formula  space group  system  method  remark  result
B-for-Si substitution with extra H near the interface of a-SiO2 capping a-InGaZnO4 (model 2)  -  3.0 Å into the amorphous SiO2 from interface 1  DFT-HSE06  one site in one model; not checked against measurements  energy released on binding a free H atom, with the defect in charge state +1 both before and after 3.81 eV; energy released on binding a free H atom, with the defect in charge state 0 both before and after 5.43 eV; binding energy of H relative to a free H atom (positive if bound), Fermi level at the VBM of amorphous InGaZnO4 4.84 eV
3C-carborundum  -  substitutional Ni on the Si site, net spin 0 μB at charge +2 and 1 μB at charge +1  HSE06 + one-dimensional multiphonon theory  such values missed their lab check badly, and real capture can be far faster  hole capture cross-section σp at room temperature via direct multiphonon emission, defect charge q = +1 before capture 9.6e-18 cm²; hole capture cross-section σp at 150 K via direct multiphonon emission, defect charge q = +1 before capture 2.3e-18 cm²; hole capture cross-section σp at 450 K via direct multiphonon emission, defect charge q = +1 before capture 1.7e-17 cm²; nonradiative hole capture coefficient at room temperature, direct multiphonon emission, for a centre initially in charge state +1 8.5e-11 cm³/s; activation energy of the hole capture cross section near 300 K for charge state +1 0.04 eV
amorphous SiO2 with 4.1 OH/nm²  -  reaction O-[C3H9Si]* + InMe3 → O-InMe2* + [C3H9Si]Me (InMe3 = trimethylindium) at a full inhibitor layer of (dimethylamino)trimethylsilane (bound by SiMe3(NMe2) + H* → SiC3H9* + C2H7N; 2.8 per nm²), less one molecule per cell,, 1.45 nm² cell  r2SCAN+rVV10  one patch of a glass that a learned potential made; the slab has a lower form  Si–C distance between the reacting atoms in the transition state 2.03 Å; In–O distance between the reacting atoms in the transition state 2.19 Å; Si–O distance between the reacting atoms in the transition state 2.00 Å; In–C distance between the reacting atoms in the transition state 2.56 Å
gas-phase dissociative ionization e⁻ + AlCl2(NEt2) → AlCl(NEt2)⁺ + Cl + 2 e⁻  -  -  ωB97M-V//ωB97X-D3(BJ)  not checked against measurements  0 K thermochemical limit for the reaction 11.51 eV
the reaction SiF* → F* + Si* on Si/Ti-terminated C54-TiSi2(131) (axes a < b < c)  -  -  harmonic transition-state theory on RPBE//rev-vdW-DF2  the saddle is mainly another motion than the bond's breaking  lg(k_fwd/s⁻¹) at 200 °C 11.1; lg(k_fwd/s⁻¹) at 300 °C 11.4; lg(k_fwd/s⁻¹) at 400 °C 11.5; lg(k_rev/s⁻¹) at 300 °C, site-normalised, unit coverages 3.5
tantalum heminitride  P-31m, #162  substitutional Ti on the Ta site, rich limits set by the pure elements or spontaneous vacancies, ignoring other compounds  PBEsol on r2SCAN geometries  not checked against measurements  defect formation energy of dissolved Ti, Ta-rich chemical potentials, bulk Ti reference -0.88 eV; defect formation energy of dissolved Ti, N-rich chemical potentials, bulk Ti reference -2.46 eV
polar orthorhombic (Pca21) HfO2 with Sc on 12.5% of the cation sites and compensating vacancies on 3.12% of the O sites  -  (111) film at -2% biaxial strain, one quasi-random Hf28Sc4O62 cell  DFT (LDA)  not checked against measurements  mean strain-clamped static permittivity, electronic plus ionic 22.3; static dielectric constant normal to the film at fixed strain 23.3; average high-frequency dielectric constant ε∞ 5.10; static dielectric constant for E ∥ a (long axis), clamped cell 19.0; clamped static relative permittivity along b 21.8; static k value along the polar c axis at fixed strain 26.2
Cl-Ge(100) surface (2×1, 1 Cl on each dimer atom)  -  etch step (*Ge)2(*GeCl)GeCl + H2O(g) + H2O(g) → (*Ge)2(*GeCl)Ge(OH) + HCl(g) + H2O(g) (H2O replacing Cl, with a second H2O as the proton's relay), 1.28 nm² cell  r2SCAN+rVV10  -  newly formed Ge–O bond distance in the product state 1.78 Å
the aqueous cleavage of the Si-H bond of SiH3-H by OH⁻  -  3 further explicit waters, etchant at 1 mol/L, associative path  ωB97M-V/SMD//B3LYP-D4  this method missed its lab check; the change with temperature is unreliable  overall free-energy barrier ΔG‡ (80 °C, largest climb from the reactants or any earlier minimum) 74.3 kJ/mol; log10 of the Eyring rate constant per bond (s⁻¹) at 80 °C and 1 M etchant 1.9
amorphous mixed oxide of indium, gallium and zinc in the atomic proportions 2:1:2  -  In atom (bonded to 6 O; 3.86 Å from the defect) at interstitial H (charge -1; as H on metal; nearest metals Zn at 1.8 Å, In at 1.8 Å, Zn at 3.0 Å, Ga at 3.0 Å and In at 3.0 Å)  DFT-r2SCAN  such values missed their lab check, which had only other elements; a learned potential made the glass; usually not the lowest form at this charge; includes a lasting rearrangement of the glass  C_Q(¹¹⁵In) 185 MHz; quadrupolar asymmetry 0.58
bilayer α-In2Se3 with AbBcA BaCcB stacking (tetrahedral sides facing away from each other)  -  under a vertical pressure of 8 GPa, sites lettered from the bottom, anions in capitals  HSE06 on r2SCAN+rVV10 geometries  not checked against measurements; a layer's own planes slip at some shifts, so it may keep its form only by symmetry; the stacking is a saddle in r2SCAN+rVV10 once the layers' own planes may shear  difference in mean electrostatic potential at the atomic sites (upper layer minus lower) 51.2 mV
amorphous oxide of Ga and Zn in the atomic ratio 1:2  -  O atom (bonded to 1 Ga and 3 Zn; 2.88 Å from the defect) at an O vacancy holding one H (charge +1; as H on metal; the missing O was bonded to 2 Ga and 1 Zn; nearest metals Ga at 1.8 Å, Zn at 1.9 Å, Zn at 2.5 Å, Ga at 3.2 Å and Zn at 3.6 Å)  HSE06 on r2SCAN geometries  such values missed their lab check; a learned potential made the glass; includes a lasting rearrangement of the glass  NQCC C_Q for ¹⁷O 3.68 MHz